Simulation summary

- second configuration of the (20-23) grain boundary in ruthenium: LDA (SIESTA, on a learned potential's structure, single-ζ) area-specific resistance 0.6728 fΩ m²
- a Σ13(510) grain boundary in Cu with C in hole 2 and its roomy atom taken out: PET-MAD (a learned potential) energy of segregation per defect -0.132 eV, GB energy 1.38 J/m^2, excess volume 0.745 Å
- oxygen on a monolayer of Tc on Re on Tc(0001) at +3% strain: the mean of r²SCAN and BEEF-vdW E<sub>ads</sub>(O) at 1/4 ML -3.80 eV, oxygen adsorption energy for the coverage step from 1/4 to 1/2 ML -3.53 eV, differential O adsorption energy from 1/2 to 1 ML -2.93 eV, work-function change Δφ at 1/4 monolayer 0.26 eV, out-of-plane O vibration frequency at 1/4 monolayer 484 cm-1, ΔE for exchanging the top two layers in the presence of oxygen 0.21 eV/atom
- O on Nb(110) exposed to 300 L O<sub>2</sub> at 200 K: kinetic Monte Carlo on PET-MAD (a learned potential) O coverage 0.91 ML
- a Σ19(331) grain boundary in Cu with C in hole 1 and S for its tight atom, in a 2-fold cell: LDA (CP2K, unrelaxed, minimal basis) area-specific resistance 0.7665 fΩ m²
- silicon atom hop along the Si⁰–Si¹⁺–O path in model A of the Si(111)–SiO<sub>2</sub> interface (entry 18, with Si–Si length 2.39 Å and Si–O–Si bond angle 135°) at an applied strain of -2.0%: HSE06 hybrid DFT formation energy with the atom's chemical potential taken in crystalline Si 3.53 eV, migration barrier 0.358 eV
- O2 on a monolayer of Pt on Ru(0001), bare: r²SCAN (VASP) energy barrier for O<sub>2</sub> dissociation 0.65 eV, energy of dissociative adsorption of O<sub>2</sub> -0.813 eV, φ of the starting surface before O<sub>2</sub> is added 5.47 eV
- Ga substituting for Si on the film side of the interface between Si and amorphous Ti<sub>0.50</sub>Si<sub>0.50</sub> (sample 15, site 8, coordinated by 7 Ti and 2 Si): r²SCAN (our DFT code, on VASP's structure) segregation energy with respect to a bulk site -0.38 eV, change in electron barrier height (ΔΦ<sub>B</sub>,n) -0.0323 eV
- Ge(Si3+ site)-O-Si4+ migration pathway of arsenic in Si(111)/SiO<sub>2</sub> interface structure A (strain -8.0%, across #25, Si-O-Si = 142 deg): PET-MAD (a learned potential) formation energy with the atom's chemical potential taken in crystalline Si 2.81 eV, site energy difference (final site minus initial site) 1.33 eV
- B for Si in plane 3 (site 1, with 2 Ge and 2 Si as neighbours) at a contact of amorphous Ti0.50(Si,Ge)0.50 on Si0.5Ge0.5, sample 6: r²SCAN (VASP, relaxed, k points: 4) segregation energy with respect to a bulk site -0.328 eV, change in electron barrier height (ΔΦ<sub>B</sub>,n) 0.326 eV, dopant-induced volume change -13.1 Å³
- O/Co(0001): PET-MAD (a learned potential) E<sub>ads</sub>(O) at 1/4 ML -4.10 eV, oxygen adsorption energy for the coverage step from 1/4 to 1/2 ML -3.32 eV, differential O adsorption energy from 1/2 to 1 ML -1.97 eV, out-of-plane O vibration frequency at 1/4 monolayer 553 cm-1
- O/Pd(111): HSE06 (our DFT code, free layers: 2, k points: 12, layers: 4) E<sub>ads</sub>(O) at 1/4 ML -1.34 eV, oxygen adsorption energy for the coverage step from 1/4 to 1/2 ML -0.471 eV, differential O adsorption energy from 1/2 to 1 ML 1.30 eV, work-function change Δφ at 1/4 monolayer 0.66 eV